Computed values

a Si vacancy near the interface of Si3N4 on Si(001), 5.4 Å into the Si from interface 1, at a site bonded to 4 Si | TASK (remark: one site in one model; the same calculation in HSE06 missed its lab check) | 0/-1 trap level above the silicon valence band edge 0.82 eV | -1/-2 trap level above the silicon valence band edge 0.99 eV
near-interface O vacancy complexed with 2 H atoms at HfO2/Si(001), 1.1 Å into amorphous HfO2 from interface 1, the upper Si(001) face against HfO2 | HISS (remark: one site in one model; one charge is only metastable; the same calculation in HSE06 missed its lab check) | +2/+1 trap level above the silicon valence band edge 2.11 eV
H interstitial near the Al2O3–Si(001) interface, 0.8 Å into the a-Al2O3 layer from interface 2 with the lower (001) face of Si, bonds to 1 O when charged +1, to 1 Si when charged -1 | TASK (remark: one site in one model; a metastable level in HSE06; the defect moves or rebonds away from this site; the same calculation in HSE06 missed its lab check) | +1/0 trap level above the silicon valence band edge 0.75 eV
oxygen vacancy with added chlorine near the interface between Si4O5N2 and (001) silicon, 0.3 Å deep in a-Si4O5N2, measured from interface 1 | hybrid DFT (HSE06) (remark: one site in one model; its depth differs with its charge; this method missed its lab check) | +1/0 trap level above the silicon valence band edge 0.51 eV